Compound & Space group & Case & Theory & Lowest optical phonon at the zone centre (negative if imaginary) [cm⁻¹] \\
\hline
CdI2-type TiTe2 & - & - & r²SCAN+D3(BJ) & 103.9 \\
TaVN2 & Cmc21, #36 & - & PET-OMat-S (machine-learned potential) & 188.5 \\
CaF2-type PtAl2 & - & -1.2% uniaxial deformation along [111] & HSE06 & 235.8 \\
Ni2Cd3 & P-3m1 & - & r2SCAN & 90.66 \\
Na2Rh & Fm-3m & - & PBEsol & 151.9 \\
Hg2ZnSeTe2 & Imm2 & at 1.5 GPa & PET-OMat-S (machine-learned potential) & 17.01 \\
CaCuF6 & R-3 & +0.8% biaxial strain in the (0001) plane & PBEsol & 102.2 \\
C40 TaGe2 & - & under 20 GPa & PET-OMAD-S (machine-learned potential) & 106.5 \\
TaRhCoCu & F-43m, #216 & - & HISS & 176.3 \\
Cd3Zn3SeTe5 & P3m1 & +1% uniaxial strain along [0001] & HSE06 & 21.70 \\
Mo2N & R-3m, #166 & - & PBEsol & 140.4 \\
In3AlAs2Sb2 & Pmm2, #25 & under uniaxial strain of +3% in the [010] direction, other dimensions fixed & GAM & 42.03 \\